Simulation summary

Calculations on an O atom (bonded to 3 In; 3.42 Å from the defect) at interstitial H (charge -1; as a hydroxyl; nearest metals In at 2.5 Å, In at 2.5 Å, In at 2.6 Å, Zn at 2.9 Å and Ga at 3.1 Å) in amorphous InGaZnO4 with HSE06 on r2SCAN geometries (remark: such values missed their lab check; a learned potential made the glass; metals trap two of the electrons, and in HSE06 such forms are almost never as stable as charge +1; includes a lasting rearrangement of the glass) yield a quadrupole coupling C_Q of ¹⁷O of 5.45 MHz.